PBE predicts that ordered GaAs0.2Sb0.8 (100) (Imm2, no. 44) (6.5-Å-thick slab) has an average nearest-neighbor distance of 2.608 Å, a slab thickness between the outermost nuclei of 4.965 Å and a closest atom–atom distance of 2.468 Å.
r2SCAN predicts that CN3TaW3 (P3m1, no. 156) has a density of states N(E) averaged over approximately E_F ± 0.4 eV of 0.263 states/eV per atom.
r2SCAN predicts that N substituting for O (site 3 of 4) in CuGaW2O8 (P2) (3.12% N) has a net μ_spin per cell of 1 Bohr magnetons and a maximum site-projected spin moment of 0.313 Bohr magnetons.
PBE gives the neutral Va_Fe defect in Fe (I4/mmm, no. 139) (32-atom supercell) a density of states N(E) averaged over approximately E_F ± 0.4 eV of 1.265 states/eV per atom, a spin polarization near the Fermi level of 0.00 %, a net μ_spin per cell of 2.618 Bohr magnetons and a maximum site-projected spin moment of 2.029 Bohr magnetons.
B3LYP predicts that HfO8Ti2V (P2, no. 3) (remark: doubtful) has a calculated largest energy gap near the Fermi level of 2.403 eV.
HSEsol predicts that CaGeO2SnSr5 (Amm2, no. 38) (remark: doubtful: it includes the strain energy of another functional's geometry) has an energy of mixing ΔE_mix (reference states: Sr6SnGeO2 and Ca6SnGeO2, both in space group P4/mmm) of 5.838 meV atom⁻¹.
GFN1-xTB (tight binding) predicts that ordered AlP0.5As0.5 (Pmn2_1, no. 31) has a Hill-averaged shear modulus G_H of 33.38 GPa, a Young's modulus (Voigt–Reuss–Hill average) of 86.18 GPa, a Poisson's ratio ν_H in the Hill approximation of 0.291, a theoretical Vickers hardness (H_v, empirical model) of 5.040 GPa, a longitudinal sound velocity v_l (polycrystalline) of 6.050 km/s and a polycrystalline shear wave velocity of 3.285 km/s.
r2SCAN predicts that the Bi_Re defect in BaO3Re (Pm-3m, no. 221) (doped with 25% bismuth) has a cell parameter a of 4.152 Å, a mean dopant–neighbour distance over the 6 closest atoms of 2.230 Å and a relative change in volume per atom of 9.161 %.
SCAN predicts that CrCsS2 (11-20) (R-3m, no. 166) (7.3-Å-thick slab) has a maximum site-projected spin moment of 3.098 Bohr magnetons.
r2SCAN gives the neutral Va_As defect in AlAsGaP (Pmm2, no. 25) (32-atom supercell, referenced to the pure elements) a defect formation enthalpy ΔH_f of 3.97 eV.
LDA gives the Bi_Sn defect in C2GeSi2Sn (I-4m2, no. 119) (on 1 of 5 sublattice sites) a density of states N(E) averaged over approximately E_F ± 0.4 eV of 0.137 states/eV per atom.
WC gives the neutral Va_Cd defect in Be3CdS2Te2 (R3m, no. 160) (32-atom supercell) (remark: doubtful) a net μ_spin per cell of 0.208 Bohr magnetons and a maximum site-projected spin moment of 0.060 Bohr magnetons.